Relaxed structures from a DFT study of these cases:
- rutile TiO2 with 2 In for Ti and 1 Mo for Ti in 16 formula units; lowest arrangement found, stress-free
- anatase TiO2 with 2 In for Ti and 1 Mo for Ti in 16 formula units; lowest arrangement found, stress-free
- α-PbO2-type TiO2 with 2 In for Ti and 1 Mo for Ti in 16 formula units; lowest arrangement found, stress-free

They can include metastable forms, forms that only their symmetry keeps from distorting, and reference structures, such as a clean host or a free molecule. Many lattices were held, and may come from another functional. Learned potentials proposed many of the starting structures, and made any amorphous part.

A crystal, started in the rutile structure (2 In, 1 Mo, 32 O and 13 Ti atoms), loosely relaxed in PBEsol with the lattice free:
48
Lattice="4.6423 4.655 5.9738 4.6437 4.6562 -5.9758 -4.6337 4.6478 -5.9747" pbc="T T T"
O 0.837 8.541 -10.43
Ti -2.309 6.968 -7.479
O 0.898 8.414 -7.456
Ti 2.284 7.061 -7.354
Mo 2.389 11.557 -7.369
O -1.375 7.901 -6.101
O 1.419 6.087 -5.942
O 3.201 7.911 -5.931
O 0.907 3.691 -4.494
O 3.72 5.608 -4.459
Ti 2.248 7.025 -4.479
O 0.869 8.376 -4.456
O 3.725 10.257 -4.479
O -0.855 5.446 -4.444
In -2.306 6.951 -4.449
O 5.512 8.491 -4.439
Ti 2.387 11.553 -4.392
Ti 0.067 4.502 -3.056
O 3.191 3.244 -2.999
Ti 4.538 4.723 -3.013
O 1.403 6.061 -2.981
O 3.185 7.9 -2.984
Ti 4.705 9.38 -2.916
O -1.338 3.281 -2.809
O 5.967 6.081 -2.755
O 5.97 10.713 -2.823
Ti 2.285 7.028 -1.59
O 0.914 3.749 -1.457
O -0.968 5.593 -1.46
O 3.702 5.556 -1.456
O 0.896 8.416 -1.458
O 5.551 8.41 -1.484
O 3.706 10.224 -1.465
O 1.341 1.417 -0.13
O 1.314 6.042 -0.125
O 3.278 7.925 -0.135
Ti 0.036 0.101 -0.019
Ti 4.554 4.585 -0.034
Ti 0.124 4.65 0.038
O 6.046 6.093 -0.008
O 7.825 7.9 -0.015
Ti 4.575 9.248 -0.004
O 3.758 5.461 1.515
In 2.297 7.01 1.514
Ti 4.605 4.704 3.007
O 6.059 6.079 2.976
O 3.247 3.268 3.217
O 3.722 5.568 4.476

A crystal, started in the rutile structure (In2MoTi13O32), loosely relaxed in PBEsol with the lattice free:
{"group": "Cm", "cell": {"a": 11.953, "b": 13.164, "c": 8.872, "beta": 132.29}, "sites": [["In", "2a", 0.2508, 0, 0.5101], ["In", "2a", 0.3761, 0, 0.0088], ["Mo", "2a", 0.1283, 0, 0.0166], ["O", "2a", 0.0078, 0, 0.2943], ["O", "2a", 0.0317, 0.5, 0.3219], ["O", "2a", 0.2028, 0, 0.6972], ["O", "2a", 0.2264, 0.5, 0.7036], ["O", "2a", 0.27, 0.5, 0.3042], ["O", "2a", 0.2782, 0, 0.2936], ["O", "2a", 0.4663, 0.5, 0.6953], ["O", "2a", 0.4876, 0, 0.7078], ["O", "4b", 0.0005, 0.0956, 0.004], ["O", "4b", 0.0065, 0.3989, 0.9934], ["O", "4b", 0.0223, 0.2498, 0.8018], ["O", "4b", 0.2176, 0.251, 0.1928], ["O", "4b", 0.2236, 0.103, 0.9929], ["O", "4b", 0.2422, 0.1604, 0.4936], ["O", "4b", 0.2456, 0.3497, 0.5007], ["O", "4b", 0.25, 0.402, 0.0012], ["O", "4b", 0.2733, 0.2494, 0.8039], ["O", "4b", 0.4653, 0.2444, 0.1898], ["O", "4b", 0.4927, 0.3469, 0.4939], ["O", "4b", 0.495, 0.1516, 0.5013], ["Ti", "2a", 0.022, 0.5, 0.528], ["Ti", "2a", 0.1255, 0.5, 0.9978], ["Ti", "2a", 0.2476, 0.5, 0.4941], ["Ti", "2a", 0.3798, 0.5, 0.0177], ["Ti", "2a", 0.4961, 0.5, 0.5076], ["Ti", "4b", 0.004, 0.2575, 0.9959], ["Ti", "4b", 0.1276, 0.253, 0.4962], ["Ti", "4b", 0.2524, 0.2553, 0.9957], ["Ti", "4b", 0.3777, 0.2505, 0.4952]]}

A crystal, started in the rutile structure (In2MoTi13O32), loosely relaxed in PBEsol with the lattice free:
{"group": "Cm", "cell": {"a": 11.964, "b": 13.185, "c": 8.846, "beta": 132.27}, "sites": [["In", "2a", 0.1304, 0.5, 0.0039], ["In", "2a", 0.4975, 0, 0.4901], ["Mo", "2a", 0.3882, 0.5, 0.9983], ["O", "2a", 0.0236, 0, 0.3021], ["O", "2a", 0.0407, 0.5, 0.2962], ["O", "2a", 0.224, 0, 0.6957], ["O", "2a", 0.2426, 0.5, 0.7116], ["O", "2a", 0.2547, 0, 0.2873], ["O", "2a", 0.2904, 0.5, 0.3217], ["O", "2a", 0.4597, 0, 0.6894], ["O", "2a", 0.4786, 0.5, 0.7044], ["O", "4b", 0.0004, 0.3394, 0.4982], ["O", "4b", 0.0037, 0.1496, 0.5055], ["O", "4b", 0.0317, 0.2501, 0.8085], ["O", "4b", 0.2245, 0.2553, 0.1949], ["O", "4b", 0.2504, 0.1534, 0.4981], ["O", "4b", 0.2529, 0.3484, 0.5064], ["O", "4b", 0.2557, 0.0965, 0.0085], ["O", "4b", 0.2677, 0.3992, 0.9986], ["O", "4b", 0.2791, 0.2486, 0.8063], ["O", "4b", 0.4754, 0.25, 0.1969], ["O", "4b", 0.4881, 0.1028, 0.9954], ["O", "4b", 0.4999, 0.4012, 0.0044], ["Ti", "2a", 0.0118, 0, 0.5124], ["Ti", "2a", 0.1424, 0, 0.0075], ["Ti", "2a", 0.2547, 0, 0.5076], ["Ti", "2a", 0.2623, 0.5, 0.5018], ["Ti", "2a", 0.384, 0, 0.0127], ["Ti", "4b", 0.011, 0.2585, 0.0033], ["Ti", "4b", 0.1387, 0.2493, 0.5052], ["Ti", "4b", 0.2634, 0.2525, 0.0051], ["Ti", "4b", 0.3884, 0.2528, 0.5053]]}

A crystal, started in the rutile structure (2 In, 1 Mo, 32 O and 13 Ti atoms), loosely relaxed in PBEsol with the lattice free:
48
Lattice="4.6863 4.6741 5.9927 4.6714 4.6606 -5.9708 -4.6397 4.614 -5.9823" pbc="T T T"
O 0.941 8.337 -10.482
O 1.546 10.677 -8.963
Ti -0.065 9.175 -8.924
Ti 2.343 6.95 -7.49
O 0.932 8.365 -7.47
Ti 2.385 11.518 -7.483
O 3.315 7.933 -6.159
O 1.438 6.037 -6.111
O -3.183 6.024 -5.986
Ti -0.049 9.18 -6
O 3.323 12.554 -5.957
Ti 4.64 9.223 -5.908
O 0.993 3.717 -4.639
O -0.886 5.6 -4.636
O 3.866 5.534 -4.456
Ti -2.296 6.821 -4.507
In 2.394 7.046 -4.482
O 5.568 8.382 -4.457
O 0.883 8.491 -4.455
O 3.789 10.17 -4.454
O -1.475 3.151 -3.025
O 3.252 3.26 -2.99
In 0.031 4.627 -2.984
Ti 4.695 9.294 -2.987
O 6.126 10.724 -2.996
O 1.541 6.099 -2.792
O 3.339 7.936 -2.767
Ti 2.248 2.298 -1.499
O 3.802 5.571 -1.488
O 0.985 8.378 -1.468
O 5.63 8.421 -1.507
O 3.82 10.232 -1.506
Mo 2.29 7.063 -1.377
O 1.018 3.709 -1.336
O -0.883 5.639 -1.345
Ti 4.797 9.38 -0.099
O 3.273 3.264 0.01
O 1.48 6.074 -0.034
O 6.125 6.109 0.004
O 3.294 7.882 -0.034
Ti 9.219 9.3 0.055
O 3.726 5.586 1.474
Ti 6.907 6.98 1.47
Ti 2.286 7.019 1.604
Ti 4.496 4.689 2.904
O 3.273 3.265 2.99
O 6.087 6.152 3.001
O 3.795 5.567 4.502

A crystal, started in the rutile structure (2 In, 1 Mo, 32 O and 13 Ti atoms), relaxed in PBEsol with the lattice free:
48
Lattice="4.6098 4.6098 5.9801 4.6014 4.626 -5.9862 -4.6842 4.7006 -5.9927" pbc="T T T"
Ti -0.026 9.246 -11.833
O 0.825 8.364 -10.479
O 1.329 10.715 -9.009
Ti -0.095 9.269 -8.939
O -1.408 7.927 -8.848
Ti 2.153 7.06 -7.573
O 0.827 8.42 -7.474
O 1.292 6.03 -6.177
O 3.224 7.835 -6.176
O 3.23 12.58 -6.212
Ti 4.476 9.268 -6.072
Ti -0.087 4.749 -5.951
O -3.29 6.073 -6.023
O 0.81 3.847 -4.52
O 3.747 5.4 -4.495
O -0.954 5.598 -4.513
In 2.259 6.937 -4.516
O 5.463 8.293 -4.512
O 0.759 8.497 -4.482
O 3.673 10.061 -4.527
O 5.951 10.685 -3.056
O -1.488 3.25 -3.043
Ti -0.059 4.746 -3.034
Ti 4.447 9.273 -2.965
O 1.3 6.029 -2.855
O 3.206 7.861 -2.862
Mo -0.025 9.343 -2.891
Ti 6.808 7.04 -1.577
O 0.835 8.381 -1.607
O 0.892 3.706 -1.538
O -0.957 5.535 -1.495
O 3.693 5.504 -1.508
O 5.494 8.344 -1.534
O 3.622 10.174 -1.549
Ti 2.289 2.441 -1.39
Ti 2.362 6.848 -1.43
O 5.941 5.997 -0.153
O 3.182 3.22 0.016
Ti 4.642 4.696 0.034
O 1.377 6.036 -0.004
O 3.131 7.855 -0.018
In 6.947 6.977 1.45
Ti 2.15 2.371 1.497
O 3.701 5.548 1.506
Ti 2.282 6.9 1.497
O 3.206 3.213 2.931
O 5.943 5.961 3.069
O 3.644 5.515 4.318

A crystal, started in the rutile structure (2 In, 1 Mo, 32 O and 13 Ti atoms), relaxed in r2SCAN+rVV10 with the lattice free:
48
Lattice="4.5988 4.601 6 4.5912 4.6162 -6.0059 -4.6679 4.6855 -6.0118" pbc="T T T"
Ti -0.038 9.238 -11.873
O 0.823 8.344 -10.517
Ti -0.077 9.239 -8.971
O 1.33 10.685 -9.04
O -1.401 7.906 -8.879
Ti 2.156 7.036 -7.593
O 0.833 8.397 -7.497
O 1.296 6.015 -6.193
O 3.219 7.816 -6.19
O 3.222 12.551 -6.225
Ti 4.471 9.246 -6.09
Ti -0.083 4.73 -5.981
O -3.281 6.058 -6.039
O 0.812 3.839 -4.533
O 3.731 5.392 -4.503
O -0.951 5.589 -4.531
In 2.252 6.924 -4.53
O 5.456 8.277 -4.524
O 0.764 8.477 -4.492
O 3.662 10.037 -4.541
O -1.48 3.244 -3.052
O 5.938 10.661 -3.063
Ti -0.06 4.723 -3.045
Ti 4.453 9.248 -2.983
O 1.299 6.015 -2.867
O 3.202 7.842 -2.876
Mo -0.014 9.312 -2.897
Ti 6.802 7.008 -1.575
O 0.841 8.363 -1.609
O 3.612 10.153 -1.553
O 0.891 3.697 -1.544
O -0.961 5.527 -1.501
O 3.685 5.492 -1.511
O 5.483 8.322 -1.536
Ti 2.296 2.429 -1.401
Ti 2.356 6.831 -1.448
O 5.927 5.987 -0.146
O 3.178 3.214 0.014
Ti 4.623 4.691 0.033
O 1.372 6.023 -0.005
O 3.126 7.837 -0.017
Ti 2.158 2.356 1.499
O 3.689 5.539 1.509
Ti 2.276 6.889 1.495
In 6.931 6.965 1.457
O 3.202 3.207 2.945
O 5.926 5.952 3.075
O 3.644 5.499 4.343

A crystal, started in the rutile structure (2 In, 1 Mo, 32 O and 13 Ti atoms), relaxed in LDA with the lattice free:
48
Lattice="4.5701 4.5816 5.929 4.5698 4.5908 -5.9359 -4.6178 4.6388 -5.9361" pbc="T T T"
Ti -0.015 9.17 -11.764
O 0.848 8.285 -10.397
Ti -0.053 9.174 -8.875
O 1.348 10.606 -8.93
O -1.358 7.845 -8.77
Ti 2.171 6.974 -7.499
O 0.851 8.338 -7.399
O 3.234 12.462 -6.152
O 1.295 5.973 -6.118
O 3.224 7.768 -6.115
O -3.236 6.009 -5.966
Ti 4.474 9.176 -5.998
Ti -0.066 4.687 -5.917
O 0.816 3.812 -4.473
O 3.716 5.363 -4.459
O -0.943 5.547 -4.473
In 2.254 6.877 -4.472
O 5.434 8.235 -4.469
O 3.659 9.978 -4.483
O 0.788 8.413 -4.438
O -1.457 3.217 -3.01
Ti -0.05 4.682 -2.994
O 5.92 10.594 -3.021
Ti 4.46 9.178 -2.948
Mo -0.009 9.256 -2.889
O 1.293 5.979 -2.826
O 3.202 7.795 -2.834
Ti 6.783 6.948 -1.557
O 0.856 8.304 -1.59
O 0.893 3.679 -1.529
O -0.952 5.494 -1.476
O 3.664 5.462 -1.5
O 5.46 8.277 -1.507
O 3.604 10.094 -1.532
Ti 2.293 2.401 -1.39
Ti 2.334 6.802 -1.428
O 5.886 5.958 -0.147
O 3.164 3.201 0.022
Ti 4.594 4.658 0.005
O 1.375 5.981 0.002
O 3.122 7.789 -0.008
In 6.889 6.93 1.441
Ti 2.166 2.324 1.477
O 3.671 5.504 1.508
Ti 2.257 6.868 1.477
O 3.182 3.195 2.911
O 5.89 5.935 3.052
O 3.623 5.471 4.324

A crystal, started in the columbite structure (2 In, 1 Mo, 32 O and 13 Ti atoms), loosely relaxed in PBEsol with the lattice free:
48
Lattice="4.5725 5.5726 -0.0234 4.5887 -5.586 -0.0202 0.0471 0.0028 -9.8956" pbc="T T T"
O 3.428 -3.506 -9.585
O 3.66 -0.507 -9.619
O 8.15 -0.696 -9.496
O 3.453 2.206 -9.313
Ti 4.618 -4.599 -8.718
In 2.352 -1.837 -8.69
Ti 6.837 -1.799 -8.741
Ti 4.604 0.978 -8.648
O 5.873 -3.467 -7.837
O 5.656 -0.707 -7.822
O 5.852 2.064 -7.755
O 0.983 -0.578 -7.667
O 3.54 0.631 -7.028
O 8.125 0.618 -7.029
O 3.403 3.48 -6.963
O 3.413 -2.185 -6.88
Ti 4.61 -1.002 -6.194
Ti 2.271 1.747 -6.184
Ti 6.945 1.74 -6.2
Mo 4.592 4.569 -6.168
O 5.903 -2.14 -5.418
O 5.673 0.652 -5.377
O 5.788 3.498 -5.363
O 1.048 0.655 -5.34
O 3.569 -0.691 -4.567
O 8.145 -0.641 -4.643
O 3.366 2.097 -4.608
O 3.347 -3.448 -4.539
Ti 4.615 0.996 -3.791
Ti 4.569 -4.566 -3.676
Ti 6.822 -1.834 -3.738
Ti 2.378 -1.762 -3.596
O 5.795 -3.38 -3.037
O 5.876 2.149 -2.965
O 1.085 -0.612 -2.883
O 5.709 -0.649 -2.94
O 3.675 0.589 -2.209
O 3.375 3.526 -2.181
O 3.376 -2.103 -2.072
O 8.14 0.688 -2.128
Ti 4.588 -0.854 -1.27
Ti 6.838 1.795 -1.313
In 2.331 1.82 -1.229
Ti 4.575 4.608 -1.237
O 5.762 3.385 -0.593
O 5.809 -2.059 -0.386
O 5.67 0.697 -0.429
O 0.991 0.526 -0.287

A crystal, started in the columbite structure (2 In, 1 Mo, 32 O and 13 Ti atoms), loosely relaxed in PBEsol with the lattice free:
48
Lattice="4.5944 5.581 -0.0267 4.5861 -5.5741 -0.0222 0.0529 0.004 -9.8857" pbc="T T T"
O 8.162 -0.6 -9.552
O 3.537 -0.646 -9.497
O 3.354 2.163 -9.532
O 3.456 -3.385 -9.391
Ti 2.334 -1.753 -8.67
Ti 4.58 -4.544 -8.585
Ti 6.969 -1.726 -8.646
Ti 4.692 0.952 -8.622
O 5.908 -3.42 -7.9
O 5.671 -0.626 -7.859
O 1.089 -0.621 -7.839
O 5.878 2.132 -7.845
O 3.571 0.673 -7.056
O 8.17 0.723 -7.062
O 3.405 3.497 -7.075
O 3.355 -2.111 -7.027
Ti 4.583 -0.983 -6.217
Ti 2.329 1.798 -6.233
Ti 6.93 1.872 -6.212
Ti 4.694 4.615 -6.239
O 5.794 -2.156 -5.549
O 1.131 0.666 -5.39
O 5.703 0.667 -5.393
O 5.903 3.47 -5.437
O 8.277 -0.547 -4.704
O 3.375 -3.439 -4.563
O 3.588 -0.665 -4.592
O 3.371 2.086 -4.636
Ti 4.564 -4.672 -3.807
In 6.87 -1.766 -3.782
Ti 4.682 0.995 -3.838
Ti 2.34 -1.765 -3.731
O 5.78 2.217 -3.08
O 1.105 -0.673 -2.89
O 5.829 -3.458 -2.779
O 5.545 -0.474 -2.789
O 3.386 -2.024 -2.154
O 8.257 0.561 -2.221
O 3.451 0.746 -2.059
O 3.395 3.406 -1.97
In 6.879 1.838 -1.302
Ti 4.575 4.609 -1.307
Ti 4.626 -0.961 -1.212
Mo 2.287 1.803 -1.212
O 5.856 -2.115 -0.439
O 5.481 0.614 -0.357
O 1.083 0.721 -0.411
O 5.8 3.548 -0.375

A crystal, started in the columbite structure (In2MoTi13O32), loosely relaxed in PBEsol with the lattice free:
{"group": "C2", "cell": {"a": 9.16, "b": 11.156, "c": 9.892, "beta": 90.51}, "sites": [["In", "4c", 0.247, 0.3338, 0.7517], ["Mo", "2b", 0, 0.9113, 0.5], ["O", "4c", 0.105, 0.454, 0.8416], ["O", "4c", 0.1064, 0.9517, 0.3475], ["O", "4c", 0.1111, 0.9396, 0.831], ["O", "4c", 0.114, 0.4381, 0.3337], ["O", "4c", 0.1145, 0.0596, 0.5858], ["O", "4c", 0.1166, 0.5579, 0.5873], ["O", "4c", 0.1172, 0.5629, 0.0862], ["O", "4c", 0.1174, 0.0568, 0.0885], ["O", "4c", 0.1295, 0.8136, 0.5823], ["O", "4c", 0.1307, 0.1851, 0.8454], ["O", "4c", 0.1315, 0.8045, 0.0697], ["O", "4c", 0.1333, 0.304, 0.5683], ["O", "4c", 0.1336, 0.6843, 0.3436], ["O", "4c", 0.1351, 0.3125, 0.0842], ["O", "4c", 0.1369, 0.6937, 0.8285], ["O", "4c", 0.1375, 0.1916, 0.3309], ["Ti", "2a", 0, 0.4198, 0], ["Ti", "2a", 0, 0.9106, 0], ["Ti", "2b", 0, 0.4104, 0.5], ["Ti", "4c", 0.0016, 0.0902, 0.2425], ["Ti", "4c", 0.003, 0.5866, 0.7473], ["Ti", "4c", 0.243, 0.34, 0.2407], ["Ti", "4c", 0.2432, 0.6592, 0.9943], ["Ti", "4c", 0.244, 0.1565, 0.4984]]}

A crystal, started in the columbite structure (2 In, 1 Mo, 32 O and 13 Ti atoms), loosely relaxed in PBEsol with the lattice free:
48
Lattice="4.5924 5.576 0.0296 4.5781 -5.5642 0.0254 -0.0593 -0.0038 -9.9004" pbc="T T T"
O 3.164 -3.355 -9.568
O 3.433 -0.693 -9.537
O 8.011 -0.703 -9.536
O 3.118 2.182 -9.539
Ti 6.807 -1.818 -8.743
In 4.584 0.974 -8.678
In 4.506 -4.633 -8.642
Ti 2.266 -1.858 -8.599
O 1.039 -0.708 -7.748
O 5.627 -0.711 -7.73
O 5.913 2.208 -7.68
O 5.883 -3.363 -7.627
O 3.375 -2.109 -7.007
O 3.353 3.403 -7.013
O 3.434 0.649 -6.845
O 8.078 0.616 -6.777
Ti 4.514 4.525 -6.164
Ti 4.618 -1.03 -6.122
Mo 2.269 1.81 -6.121
Ti 6.854 1.816 -6.115
O 5.853 -2.113 -5.282
O 1.089 0.719 -5.326
O 5.583 0.675 -5.318
O 5.824 3.493 -5.289
O 3.329 2.164 -4.565
O 3.333 -3.423 -4.5
O 3.526 -0.666 -4.538
O 8.122 -0.649 -4.478
Ti 2.279 -1.779 -3.74
Ti 4.493 -4.553 -3.587
Ti 6.898 -1.757 -3.6
Ti 4.647 0.954 -3.644
O 5.806 -3.407 -2.881
O 1.01 -0.649 -2.912
O 5.598 -0.629 -2.889
O 5.795 2.156 -2.886
O 3.301 -2.076 -2.103
O 3.519 0.68 -2.091
O 3.324 3.473 -2.083
O 8.099 0.707 -2.042
Ti 2.269 1.8 -1.257
Ti 4.506 -0.987 -1.228
Ti 6.839 1.867 -1.185
Ti 4.642 4.575 -1.244
O 1.072 0.602 -0.565
O 5.678 0.619 -0.569
O 5.748 -2.123 -0.374
O 5.766 3.437 -0.355

A crystal, started in the columbite structure (2 In, 1 Mo, 32 O and 13 Ti atoms), loosely relaxed in PBEsol with the lattice free:
48
Lattice="4.5973 5.5771 0.0225 4.5787 -5.5617 0.0198 -0.0456 -0.0024 -9.8808" pbc="T T T"
O 3.199 2.275 -9.55
O 3.481 -0.721 -9.498
O 3.343 -3.49 -9.432
O 7.978 -0.597 -9.267
Ti 2.248 -1.845 -8.586
Mo 6.837 -1.828 -8.624
In 4.542 0.984 -8.616
Ti 4.598 -4.533 -8.544
O 0.993 -0.657 -7.809
O 5.835 -3.437 -7.738
O 5.661 -0.767 -7.72
O 5.928 2.208 -7.666
O 3.338 3.424 -7.053
O 3.368 -2.116 -6.949
O 8.125 0.675 -6.929
O 3.472 0.618 -6.833
Ti 2.295 1.784 -6.059
Ti 6.877 1.813 -6.124
Ti 4.617 4.62 -6.119
Ti 4.488 -1 -6.016
O 1.006 0.647 -5.358
O 5.827 -2.119 -5.308
O 5.621 0.68 -5.28
O 5.822 3.479 -5.301
O 3.325 -3.426 -4.519
O 3.529 -0.668 -4.469
O 8.105 -0.655 -4.514
O 3.33 2.116 -4.498
Ti 4.521 -4.557 -3.695
Ti 2.25 -1.82 -3.67
Ti 6.855 -1.771 -3.672
Ti 4.642 1.017 -3.663
O 1.108 -0.595 -3.009
O 5.756 -3.42 -2.855
O 5.591 -0.63 -2.872
O 5.805 2.177 -2.819
O 8.098 0.736 -2.091
O 3.191 3.381 -2.107
O 3.311 -2.083 -2.046
O 3.529 0.664 -2.028
Ti 4.495 -0.923 -1.259
Ti 2.254 1.825 -1.318
In 4.624 4.616 -1.221
Ti 6.89 1.833 -1.127
O 5.71 0.618 -0.5
O 5.797 -2.053 -0.29
O 1.076 0.737 -0.316
O 5.912 3.321 -0.234

A crystal, started in the columbite structure (2 In, 1 Mo, 32 O and 13 Ti atoms), relaxed in PBEsol with the lattice free:
48
Lattice="4.5748 5.5688 0.0203 4.5901 -5.5815 0.0237 -0.0476 0.0029 -9.889" pbc="T T T"
O 3.309 -3.436 -9.478
O 3.509 -0.658 -9.452
O 8.054 -0.702 -9.465
O 3.274 2.102 -9.482
Ti 4.59 -4.574 -8.672
Ti 2.249 -1.784 -8.658
Ti 6.828 -1.883 -8.62
Ti 4.484 1.01 -8.612
O 1.057 -0.603 -7.956
O 5.741 -3.442 -7.813
O 5.574 -0.681 -7.848
O 5.75 2.15 -7.79
O 8.05 0.711 -7.073
O 3.188 3.358 -7.1
O 3.258 -2.091 -6.997
O 3.497 0.653 -6.99
Ti 4.616 -1.002 -6.281
Ti 2.265 1.837 -6.171
Ti 6.843 1.79 -6.222
In 4.536 4.621 -6.152
O 5.659 0.599 -5.485
O 5.764 -2.081 -5.324
O 1.045 0.725 -5.273
O 5.868 3.3 -5.135
O 3.234 2.257 -4.633
O 3.353 -3.461 -4.532
O 3.451 -0.771 -4.543
O 8.06 -0.607 -4.322
Ti 4.537 -4.542 -3.677
Ti 6.867 -1.831 -3.689
In 4.595 0.976 -3.702
Mo 2.285 -1.829 -3.624
O 1.11 -0.683 -2.883
O 5.831 -3.488 -2.829
O 5.634 -0.732 -2.775
O 5.966 2.202 -2.741
O 3.385 -2.131 -2.086
O 3.359 3.424 -2.058
O 8.141 0.645 -1.99
O 3.473 0.616 -1.938
Ti 2.277 1.784 -1.261
Ti 4.661 -0.954 -1.143
Ti 6.909 1.761 -1.125
Ti 4.51 4.558 -1.131
O 5.82 -2.148 -0.379
O 5.63 0.644 -0.354
O 1.018 0.651 -0.432
O 5.835 3.452 -0.387

A crystal, started in the columbite structure (2 In, 1 Mo, 32 O and 13 Ti atoms), loosely relaxed in r2SCAN+rVV10 with the lattice free:
48
Lattice="4.5712 5.5632 0.0202 4.5893 -5.5782 0.0233 -0.047 0.0026 -9.8974" pbc="T T T"
O 3.311 -3.432 -9.487
O 3.506 -0.654 -9.463
O 8.047 -0.698 -9.475
O 3.274 2.105 -9.495
Ti 4.585 -4.575 -8.676
Ti 2.249 -1.781 -8.663
Ti 6.822 -1.883 -8.627
Ti 4.48 1.01 -8.618
O 1.06 -0.601 -7.955
O 5.573 -0.676 -7.853
O 5.731 -3.437 -7.819
O 5.744 2.153 -7.79
O 8.044 0.698 -7.074
O 3.188 3.352 -7.113
O 3.259 -2.094 -7.001
O 3.491 0.649 -6.999
Ti 4.617 -0.999 -6.284
Ti 2.259 1.835 -6.174
Ti 6.844 1.782 -6.226
In 4.534 4.603 -6.158
O 5.659 0.594 -5.484
O 5.757 -2.089 -5.329
O 1.048 0.711 -5.28
O 5.862 3.294 -5.128
O 3.239 2.258 -4.645
O 3.359 -3.457 -4.538
O 3.448 -0.762 -4.543
O 8.055 -0.609 -4.336
Ti 4.535 -4.544 -3.685
Ti 6.863 -1.827 -3.691
In 4.595 0.986 -3.706
Mo 2.286 -1.817 -3.626
O 1.112 -0.68 -2.879
O 5.828 -3.484 -2.835
O 5.635 -0.722 -2.781
O 5.962 2.202 -2.742
O 3.388 -2.135 -2.092
O 3.362 3.413 -2.066
O 3.467 0.61 -1.95
O 8.135 0.637 -1.994
Ti 2.275 1.778 -1.264
Ti 4.661 -0.951 -1.148
Ti 6.909 1.758 -1.13
Ti 4.506 4.551 -1.129
O 5.814 -2.15 -0.382
O 1.02 0.646 -0.429
O 5.629 0.642 -0.354
O 5.829 3.445 -0.382

A crystal, started in the columbite structure (2 In, 1 Mo, 32 O and 13 Ti atoms), loosely relaxed in LDA with the lattice free:
48
Lattice="4.5406 5.5134 0.021 4.5504 -5.5216 0.0249 -0.0495 0.0033 -9.8173" pbc="T T T"
O 3.279 -3.393 -9.405
O 7.988 -0.68 -9.392
O 3.478 -0.645 -9.379
O 3.247 2.086 -9.414
Ti 4.549 -4.533 -8.608
Ti 6.772 -1.862 -8.561
Ti 2.229 -1.775 -8.593
Ti 4.452 0.996 -8.545
O 1.044 -0.593 -7.899
O 5.692 -3.399 -7.752
O 5.527 -0.661 -7.796
O 5.705 2.136 -7.732
O 7.985 0.705 -7.02
O 3.168 3.323 -7.048
O 3.228 -2.069 -6.942
O 3.469 0.643 -6.935
Ti 4.576 -0.983 -6.235
Ti 6.791 1.78 -6.17
Ti 2.241 1.824 -6.129
In 4.497 4.573 -6.107
O 5.612 0.592 -5.444
O 5.717 -2.064 -5.284
O 1.036 0.712 -5.232
O 5.815 3.27 -5.102
O 3.212 2.234 -4.598
O 3.318 -3.418 -4.498
O 3.428 -0.757 -4.517
O 7.994 -0.593 -4.288
Ti 6.806 -1.816 -3.663
In 4.556 0.966 -3.675
Ti 4.502 -4.502 -3.646
Mo 2.268 -1.812 -3.6
O 1.091 -0.666 -2.86
O 5.783 -3.446 -2.809
O 5.586 -0.721 -2.753
O 5.911 2.183 -2.721
O 3.356 -2.114 -2.067
O 8.076 0.64 -1.972
O 3.332 3.386 -2.043
O 3.447 0.602 -1.922
Ti 2.261 1.777 -1.248
Ti 4.614 -0.936 -1.133
Ti 6.851 1.754 -1.112
Ti 4.477 4.522 -1.129
O 5.775 -2.128 -0.375
O 1.01 0.642 -0.433
O 5.794 3.416 -0.386
O 5.584 0.64 -0.348
